Simulation summary

compound & symmetry & case & method & result \\
\hline
MoMnP & P-62m & - & r²SCAN+SOC & Mn orbital moment for magnetization along the c axis 0.040 μB; Mn orbital moment for magnetization along [120] 0.035 μB \\
Ag₂Ta₄O₁₁ (silver tantalum oxide) & R3̄c, #167 & native silver interstitial (Agᵢ), reservoirs: phases into which the host would decompose & r²SCAN with HSE06 band edges & ΔEf(q = +1) with the Fermi energy at the VBM -0.65 eV \\
Mg-Rh-Ir compound MgRh₃Ir₂ & C2/m, #12 & 193Ir Mössbauer spectrum & r²SCAN & Mössbauer quadrupole splitting of iridium -0.68 mm/s; electric field gradient Vzz at Ir -3.96 ×10²¹ V/m²; asymmetry parameter η of the Ir EFG tensor 0.83 \\
NaLiCoO₃ (sodium lithium cobalt oxide) & C2/c, #15 & - & r²SCAN & Curie-Weiss temperature θCW -99 K \\
Mn-Zn-Ga compound MnZnGa₂ & P4/mmm, #123 & - & r²SCAN+SOC & Mn orbital moment for magnetization along the c axis 0.016 μB; orbital contribution to the Mn magnetic moment with spins oriented along the a axis 0.015 μB \\
Ta-Pt-Zn compound TaPt₅Zn₄ & P4/mmm, #123 & - & r²SCAN & electric field gradient Vzz at Ta 1.94 ×10²¹ V/m²; unsigned quadrupole coupling constant (QCC) of Ta 148 MHz; highest ν_NQR(Ta) 31.8 MHz \\
BiMg2O2(PO4) & Pnma & V on Mg's site, site 4c at 0.41 0.25 0.8 & r²SCAN with HSE06 band edges & zero-phonon line for electron capture in charge state +2 2.91 eV; lattice relaxation energy for electron capture by the +2 charge state 1.22 eV; mean energy of the phonons coupled to electron capture by a center of charge +2 75 meV; lower bound on the electron–phonon coupling strength (Huang–Rhys S) for electron capture at defect charge +2 16.3; classical CC-diagram barrier to nonradiative electron trapping by a defect of charge +2 0.59 eV; emission peak energy for radiative electron capture in charge state +2 1.69 eV \\
EuNa₄Si₂Po₆ & C2, #5 & - & r²SCAN+U & Curie-Weiss temperature θCW -0.34 K \\
Al₂CdSeS₃ & P1, #1 & - & r²SCAN & r.m.s. amplitude of vibration of cadmium parallel to the a axis at 298 K 0.117 Å; rms vibrational amplitude of Cd in the b direction at 298 K 0.114 Å; rms displacement of Cd along c at 298 K 0.126 Å; r.m.s. amplitude of vibration of aluminum parallel to the a axis at 298 K 0.101 Å; rms vibrational amplitude of Al in the b direction at 298 K 0.101 Å; rms displacement of Al along c at 298 K 0.097 Å \\
CoO₂F₂ & P2/c, #13 & - & r²SCAN+U+rVV10 & stiffness coefficient c15 0.5 GPa \\
Ti-Ir-Cu compound Ti₃Ir₂Cu & Cmmm, #65 & 193Ir Mössbauer spectrum & r²SCAN & Mössbauer quadrupole splitting of iridium -0.22 mm/s; electric field gradient Vzz at Ir -1.36 ×10²¹ V/m²; asymmetry parameter η of the Ir EFG tensor 0.61 \\
Sc₂MnAlC (scandium manganese aluminum carbide) & P4/mmm, #123 & - & r²SCAN+SOC & Mn orbital moment for magnetization along the c axis 0.009 μB; orbital contribution to the Mn magnetic moment with spins oriented along the a axis 0.002 μB \\
IrYSbO & P4/nmm, #129 & - & r²SCAN & unsigned quadrupole coupling constant (QCC) of O 0.049 MHz; highest ν_NQR(O) 0.015 MHz \\
AlN(101̄0) (P6₃mc)/CuAlS₂(101) (I4̄2d) junction & - & - & r²SCAN+rVV10 & ideal work of separation 1.61 J/m2; interface dipole -1.35 eV \\
Mg₂Ir₅InSi₂ (magnesium iridium indium silicide) & P4/mbm, #127 & - & r²SCAN & luminous transmittance T_lum for a 10 nm thin film 28 % \\
HfCo₄As₂ (hafnium cobalt arsenide) & P4₂/mnm, #136 & - & r²SCAN+SOC & Co orbital moment for magnetization along [1 1̄ 0] 0.073 μB \\